First-principles data

* amorphous In-Ga oxide (In:Ga = 1:1), O atom (bonded to 3 In and 1 Ga at 1.84 to 2.32 Å), defect-free, quenched sample 6: r²SCAN with semicore states (remark: such values missed their lab check; a learned potential made the glass) oxygen-17 quadrupolar coupling C_Q 2.67 MHz
* a-GaZnO (Ga:Zn = 1:1), O atom (bonded to 2 Ga and 1 Zn; 3.91 Å from the defect) at an O vacancy holding two H (charge +2; as one H on metal and a hydroxyl; the missing O was bonded to 2 Ga and 1 Zn; nearest metals Ga at 1.7 Å, Ga at 1.9 Å, Zn at 2.3 Å, Zn at 2.7 Å and Ga at 3.4 Å): LAK on r²SCAN geometries (remark: such values missed their lab check; a learned potential made the glass) oxygen-17 quadrupolar coupling C_Q 4.48 MHz
* amorphous In-Ga-Zn oxide (In:Ga:Zn = 1:4:1), O atom (bonded to 2 Ga and 1 Zn at 1.82 to 1.87 Å), defect-free, quenched sample 5: LAK on r²SCAN geometries (remark: such values missed their lab check; a learned potential made the glass) oxygen-17 quadrupolar coupling C_Q 5.15 MHz
* a-InZnO (In:Zn = 1:3), O atom (bonded to 4 Zn; 2.99 Å from the defect) at interstitial H (charge +1; as a hydroxyl; nearest metals Zn at 2.3 Å, Zn at 2.5 Å, Zn at 2.5 Å, Zn at 2.5 Å and In at 2.6 Å): HSE06 on r²SCAN geometries (remark: such values missed their lab check; a learned potential made the glass) oxygen-17 quadrupolar coupling C_Q -1.93 MHz